Calculated properties

(101) tetragonal TiSb2 surface (I4/mcm, No. 140), 4.3 Å film by DFT (LDA) → work function 4.77 eV
IrCo2Ni3Al6 (I4/mmm), neutral Al-on-Ni antisite (14-fold site), 24-atom cell by DFT-PBE → mean outward shift of the defect site's first shell of neighbours 0.046 Å, largest shift of a host atom 0.099 Å
Ni (Fm-3m), neutral O interstitial, 27-atom cell, from the pure elements by DFT-PBE → formation energy 0.85 eV
orthorhombic SiGe7 (Amm2, No. 38), Al atom occupying a Ge lattice site (AlGe) (site 4 of 5), 1 in 28 by DFT (LDA) (remark: doubtful: it includes the strain energy of another functional's geometry) → substitution energy 0.20 eV
(11-20) hexagonal WN surface (P-6m2, No. 187), 7.1 Å film by DFT-PBEsol → surface energy 2.13 J/m2
monoclinic SnHf2S6 (C2/m, No. 12), isolated sheet, 1 layer by optB88-vdW → electron affinity 5.89 eV
(11-20) rhombohedral CdSiP2 surface (R3m, No. 160), 3.9 Å film by revPBE (remark: doubtful: it includes the strain energy of another functional's geometry) → surface energy 0.18 J/m2
trigonal Zn2EuPAs (P3m1, No. 156) by DFT-PBEsol → density of states within about 0.2 eV of the Fermi level 0.685 states/eV per atom, spin polarisation near the Fermi level 94.11 %, largest spin moment on one atom 6.553 μB
rhombohedral Pd2Pt3 (R-3m, No. 166) by EAM (force field) → bulk modulus 270 GPa
Sr2FeH6 (Fm-3m), neutral Fe interstitial, 36-atom cell by DFT-PBE (remark: doubtful: the moment doesn't fit the electron count, so bands are partly filled on this k-mesh) → net spin moment of the cell 2.646 μB, largest spin moment on one atom 2.005 μB
BiSeBr (Pnma) by DFT-r2SCAN → hole mass (harmonic mean over directions) 1.408 m_e
(110) orthorhombic CrB4 surface (Immm, No. 71), 9.6 Å film by BLYP (remark: doubtful: it includes the strain energy of another functional's geometry) → surface energy 1.66 J/m2
trigonal Nb3NaK2O9 (P3m1, No. 156), neutral missing O atom (VO) (site 3 of 3), 30-atom cell by DFT-PBE (remark: doubtful) → net spin moment of the cell 0.241 μB, largest spin moment on one atom 0.039 μB
trigonal Ga3PAs2 (P3m1, No. 156), neutral missing P atom (VP), 24-atom cell by DFT-PBE (remark: doubtful: the moment doesn't fit the electron count, so bands are partly filled on this k-mesh) → net spin moment of the cell 0.774 μB, largest spin moment on one atom 0.039 μB
rhombohedral InSc3N4 (R-3m, No. 166), neutral missing In atom (VIn), 32-atom cell by PBE0 (remark: doubtful: the moment doesn't fit the electron count, so bands are partly filled on this k-mesh) → calculated widest gap near the Fermi level 1.786 eV, calculated gap between filled and empty levels 0.000 eV, net spin moment of the cell 1.75 μB, largest spin moment on one atom 0.207 μB
Hf3TaSe7Te (P3m1), neutral Se vacancy (site 7 of 7), 36-atom cell by PBE+D3(BJ) → density of states within about 0.4 eV of the Fermi level 0.404 states/eV per atom